Simulation summary

Q: What does r2SCAN+rVV10 give for monoclinic C8H8Br2N2O3 (Cc)?
A: The energy above hull is 472 meV/atom, the cohesive energy is 4.52 eV/atom and the density is 2.26 g/cm³.